DFT results

Crystal, Symmetry, Method, Electronic contribution to the dielectric constant, RI, Birefringence, Reflectivity below the band gap, Electronic dipole polarizability [Å³ per formula unit]
FeTi4(PO4)6, P-1, HSE, 3.35, 1.83, 0.022, 0.086, 46.2
RuC4O4F6, P-1, HSE, 2.39, 1.54, 0.110, 0.046, 13.8